Task: estimate the HSE06+D3 result for As2SO2 [C2] (biaxially strained by +4.5% in the (001) plane).
Answer: me* 0.89 m₀

Task: estimate the HSE06 hybrid DFT result for Cd2Pb3S5 [I4/mmm] (biaxially strained by -1.5% in the (100) plane).
Answer: me* 0.23 m₀

Task: estimate the optB88-vdW result for C6H10Cl4N4Sn [P-1] (remark: doubtful).
Answer: me* 3.24 m₀

Task: estimate the r2SCAN meta-GGA result for NiCaO3 [P63mc].
Answer: me* 2.16 m₀

Q: What does HSE06+D3(BJ) give for C6H6N2O2Te [P-1] (2 GPa) (remark: doubtful)?
A: The me* is 2.38 m₀.

Task: estimate the DFT-LDA result for SnS2O8 [C2/m] (1 GPa).
Answer: me* 0.79 m₀

Q: What does r2SCAN+rVV10 give for ordered Sn0.5Ge0.5Se [Pmn21] (+0.5% uniaxial deformation along [100])?
A: The me* is 0.31 m₀.

Q: What does r2SCAN+D3(BJ) give for C6H4BClF3PO2 [C2/c]?
A: The me* is 5.81 m₀.

Q: What does mTASK give for barium chromate (BaCrO4) [I41/a] (2.5 GPa)?
A: The me* is 3.65 m₀.

Q: What does r2SCAN+D3(BJ) give for InSeI [P3m1]?
A: The me* is 0.43 m₀.

Q: What does HSE06+D3 give for C30H18 [P21/c] (6 GPa)?
A: The me* is 1.27 m₀.

Task: estimate the r2SCAN meta-GGA result for Li6PO5F [F-43m].
Answer: me* 0.67 m₀

Q: What does r2SCAN meta-GGA give for KCs3I4 [Cmmm]?
A: The me* is 0.36 m₀.

Task: estimate the r2SCAN meta-GGA result for HfTi3O8 [Cm] (-2% biaxial strain in the (001) plane).
Answer: me* 0.74 m₀

Q: What does DFT (PBEsol) give for MoCs3O3H3 [R3] (-1% uniaxial deformation along [1-100])?
A: The me* is 1.08 m₀.

Task: estimate the DFT-LDA result for Be2BO3H [R-3c].
Answer: me* 1.34 m₀